Simulation summary

diamond cubic silicon in No. 227, substitutional Mn atom (Mn(Si)), charge -1, spin 2, about Cs symmetry, nucleus: Si with 3 Si at 2.33 Å and 1 Mn at 2.43 Å, 2.43 Å from the atom with the most spin; r²SCAN on HSE06 geometries (remark: may be spin-contaminated; the isotropic part lacks core polarization); isotropic ²⁹Si hyperfine coupling a 17.5 MHz; axial ²⁹Si hyperfine coupling b (A∥ = a + 2b) -0.92 MHz
α-quartz silica in No. 154, substitutional Os on the Si site (Os(Si)), charge +1, spin 1/2, about C2 symmetry, nucleus: Si with 4 O at 1.60 to 1.62 Å, 5.56 Å from the atom with the most spin, mean of 2 alike; PBEsol on HSE06 geometries (remark: the isotropic part lacks core polarization); isotropic ²⁹Si hyperfine coupling a -0.46 MHz; axial ²⁹Si hyperfine coupling b (A∥ = a + 2b) -0.12 MHz
4H-silicon carbide in No. 186, W interstitial (W(i)), 4H polytype, charge +3, spin 1/2, about Cs symmetry, nucleus: Si with 3 C at 1.75 to 1.91 Å and 1 W at 2.25 Å, 2.25 Å from the atom with the most spin; DFT-HSE06 (remark: the isotropic part lacks core polarization); isotropic ²⁹Si hyperfine coupling a 7.34 MHz; axial ²⁹Si hyperfine coupling b (A∥ = a + 2b) 0.94 MHz